Computed values

With rev-vdW-DF2, we obtain for loss of one H from BHOC(CH3)(CHC(CH3)(O))* to form BOC(CH3)(CHC(CH3)(O))* and H* on ruthenium (0001) (remark: not checked against measurements) a reaction energy relative to isolated adsorbed species, without coadsorbate interactions of 0.05 eV. Calculations on the F-transfer step from adsorbed SiH2F to the Mo(111) surface, SiH2F* → SiH2* + F* with r2SCAN+rVV10//rev-vdW-DF2 (remark: not checked against measurements) yield a reaction energy relative to isolated adsorbed species, without coadsorbate interactions of -0.08 eV.